DFT results

Mg2MoO4 in P4122; r²SCAN+U; electron effective mass m* 2.80 m0
SnFeNbLi in F-43m, cubic; r²SCAN; electron effective mass m* 0.48 m0
Ba2TiSi2O8 in P4bm; r²SCAN; electron effective mass m* 4.40 m0
Cd2Tl3F7 in I4/mmm, tetragonal; r²SCAN; electron effective mass m* 0.82 m0
MgPb2Cs3F9 in P-3m1, trigonal; r²SCAN; electron effective mass m* 0.75 m0
Nd2PrLaO4Se3 in Amm2, orthorhombic; r²SCAN; electron effective mass m* 0.27 m0
K4PH in C2/c, monoclinic; r²SCAN+rVV10; electron effective mass m* 0.78 m0
C2H3N3OS in P-1, triclinic; r²SCAN+rVV10; electron effective mass m* 4.80 m0
Mn2NiTl3F9 in P-3m1, trigonal; r²SCAN+U; electron effective mass m* 0.71 m0
NiLa4O8 in Cmmm, orthorhombic; r²SCAN+U; electron effective mass m* 3.50 m0
Cr2Te2Se in R-3m, rhombohedral; r²SCAN+rVV10; electron effective mass m* 1.10 m0
WMnZn2O6 in R3, rhombohedral; r²SCAN+U; electron effective mass m* 2.00 m0
ScBiCa2O6 in P21/c, monoclinic; r²SCAN; electron effective mass m* 0.78 m0
Mo2ScNaO8 in P-3m1, trigonal; r²SCAN; electron effective mass m* 1.60 m0
C17H15ClO2S in P-1; r²SCAN+rVV10; electron effective mass m* 3.10 m0
Mn2NaAsO6 in R3, rhombohedral; r²SCAN+U; electron effective mass m* 4.00 m0
C20H14S2 in P-1; r²SCAN+rVV10; electron effective mass m* 9.30 m0
Al2MgO4 in Cm, monoclinic; r²SCAN; electron effective mass m* 0.44 m0
ZnHg2S3 in P3m1, trigonal; r²SCAN; electron effective mass m* 0.07 m0
Zr4AmLa3O14 in R-3m, rhombohedral; r²SCAN; electron effective mass m* 22.00 m0
UThNa2N4 in P2/m, monoclinic; r²SCAN; electron effective mass m* 5.90 m0
Mn3NiCl8 in C222, orthorhombic; r²SCAN+U; electron effective mass m* 6.10 m0
pyrite-type CoPS; r²SCAN; electron effective mass m* 3.30 m0
BiEuBa2Na3Sb2 in Amm2, orthorhombic; r²SCAN+rVV10; electron effective mass m* 0.27 m0